DFT results

When tetragonal NiPt5P (P4/mmm, tetragonal) is calculated with r²SCAN, the ρ is 17.1 g/cm^3. When orthorhombic SrSn2Se3 (Immm, orthorhombic) is calculated with r²SCAN+rVV10, the ρ is 5.50 g/cm^3.